Crystal & System & Theory & Remark & Result \\
\hline
alpha-cristobalite SiO₂ (101) surface bearing 4.9 F per square nanometre & ligand transfer F* + SnCl4 → Cl* + SnFCl3, which hands Cl to a top Si atom (originally bonded to 3 O and 1 F), 1.63 nm² cell & RPBE//r2SCAN+rVV10 & r2SCAN+rVV10 missed its lab check on barriers & ΔE‡ relative to the adsorbed state 2.02 eV; TS energy relative to separated reactants 2.26 eV; energy barrier of the back reaction from the adsorbed products 1.16 eV; overall energy barrier, desorption included (largest energy rise from any state to any later state) 2.26 eV \\
amorphous-phase AlOF & ligand transfer F* + HI → I* + HF, which hands I to a top Al atom (originally bonded to 4 F and 2 O), 1.39 nm² cell & ωB97M-V//r2SCAN+rVV10 & r2SCAN+rVV10 missed its lab check on barriers; a higher saddle may lie on the way; a lower path may exist; one site of one small amorphous model; the barrier may be largely the molecule's release from another site; the starting site has a lower form & ΔE‡ relative to the adsorbed state 0.98 eV; TS energy relative to separated reactants 0.37 eV; energy barrier of the back reaction from the adsorbed products 0.04 eV; overall energy barrier, desorption included (largest energy rise from any state to any later state) 1.05 eV \\
Ge(001)-(2×1):Cl & reaction GeCl2(g) + Cl* → GeCl3* (insertion in a surface bond) at a surface Sn atom next to Ge, 2.56 nm² cell & rev-vdW-DF2//r2SCAN+rVV10 & not checked against measurements & transition-state energy relative to the adsorbed state 0.42 eV; transition state energy with respect to the isolated reactants 0.01 eV; backward reaction barrier 0.47 eV; overall activation energy, largest rise from any state to a later one 0.42 eV \\
Ge(111) whose top-layer Ge atoms each carry one H & etch step (*Ge)2GeI2 → the surface without it + GeI2(g) (GeI2 leaving; once the site has reacted with 1 HI), 1.25 nm² cell & HSE06-D3(BJ)//r2SCAN+rVV10 & r2SCAN+rVV10 missed its lab check on barriers; the saddle may be that of another motion & energy barrier 1.57 eV; overall energy barrier, desorption included (largest energy rise from any state to any later state) 2.55 eV \\
bare GaP(110) & etch step *PH + HF(g) → F (on 1 Ga) + *PH-H (HF splitting its H-F bond; once the site has reacted with 1 HF), 1.25 nm² cell & HSE06-D3(BJ)//r2SCAN+rVV10 & not checked against measurements; a higher saddle may lie on the way & ΔE‡ relative to the adsorbed state 1.38 eV; TS energy relative to separated reactants 0.43 eV; backward reaction barrier 0.27 eV \\
AlN(0001) with H background coverage around the reaction site & reaction GeH4(g) + NH2* → NH(GeH3)* + H2(g) (exchange with a surface group; the two bonds swap partners) at a surface Al atom, H on three top atoms in four, a neighbouring Al bears H, 1.00 nm² cell & ωB97M-V//r2SCAN+rVV10 & not checked against measurements; a higher saddle may lie on the way; a lower path may exist; the surface rearranged as it relaxed & transition-state energy relative to the adsorbed state 3.57 eV; transition state energy with respect to the isolated reactants 2.70 eV; reverse barrier height with respect to the products in their adsorbed state 2.77 eV \\
NH₂/NH-terminated β-Si₃N₄(0001) (6.0 and 6.0 nm⁻², respectively) & reaction N-H* + GeF4 → N-GeF3* + HF (first ligand exchange), 1.50 nm² cell & r2SCAN+rVV10 & this method missed its lab check on barriers & transition-state energy above the adsorbed reactants 1.03 eV; E_TS relative to the separated reactants -0.55 eV; back-reaction barrier from the surface-bound products 0.16 eV; overall activation energy (maximum energy increase from any state to any later state, including desorption) 1.21 eV \\
hydroxylated monoclinic-phase HfO₂(1̄11) slab with 2.3 on-top OH, 2.3 bridging OH and 2.3 H₂O per nm² & reaction O-H* + SiH(NMe2)3 → O-SiH(NMe2)2* + HNMe2 (first ligand exchange), 1.31 nm² cell & HSE06-D3(BJ)//r2SCAN+rVV10 & r2SCAN+rVV10 missed its lab check on barriers & transition-state energy relative to the adsorbed state 0.68 eV; transition state energy with respect to the isolated reactants -0.33 eV; reverse barrier height with respect to the products in their adsorbed state 1.40 eV; overall activation energy, largest rise from any state to a later one, with desorption included 0.68 eV \\
Si(111) whose top-layer Si atoms each carry one H & etch step Cl2(g) → Cl (on a further Si) + Cl (on a further Si), with the surface's Si-Si and Si-Si parted, and Si-H formed (the first reaction of Cl2 near the Si-Si back bond of (*Si)SiCl3; once the site has reacted with 2 HCl), 1.15 nm² cell & r2SCAN+rVV10 & this method missed its lab check on barriers; another bond may react more easily & ΔE‡ relative to the adsorbed state 0.74 eV; TS energy relative to separated reactants 0.49 eV; backward reaction barrier 1.33 eV; overall energy barrier (largest energy rise from any state to any later state) 0.74 eV \\
hydroxylated β-Ga₂O₃(010) with 5.8 terminal and 5.8 bridging OH per nm² & etch step *Ga + *OH + HF(g) + HF(g) → *Ga-F + HF(g) + H2O(g) (HF turning OH into H2O, with a second HF as the proton's relay), 1.37 nm² cell & rev-vdW-DF2//r2SCAN+rVV10 & not checked against measurements; a higher saddle may lie on the way; the saddle covers only a later part of the step & barrier height above the first point on the reaction path 0.08 eV; barrier height relative to the separated reactants -1.41 eV \\
Si₀.₅Ge₀.₅(100) surface whose Si–Ge dimers bear OH on the Si end and H on the Ge end, on alternate sides of the row & etch step (*GeH)(*Si)2Si(OH) + HF(g) → (*GeH)(*Si)SiF(OH) + *SiH (HF breaking the Si-Si back bond), at a site where one Si atom starts bonded to O at 1.66, Si at 2.35, Si at 2.37, Ge at 2.47 Å, 1.22 nm² cell & rev-vdW-DF2//r2SCAN+rVV10 & r2SCAN+rVV10 missed its lab check on barriers; one random arrangement of the alloy & ΔE‡ relative to the adsorbed state 1.59 eV; TS energy relative to separated reactants 0.96 eV; backward reaction barrier 1.87 eV \\
hydroxylated α-Al₂O₃ (0001) with a bridging OH density of 15.3 nm⁻² & reaction O-H* + Pt(acac)2 → O-Pt(acac)* + Hacac (first ligand exchange), 1.37 nm² cell & r2SCAN+rVV10 & this method missed its lab check on barriers & transition-state energy above the adsorbed reactants 2.19 eV; E_TS relative to the separated reactants 0.61 eV; activation energy of the back reaction from an intermediate 0.78 eV; overall activation energy (maximum energy increase from any state to any later state, including desorption) 2.19 eV \\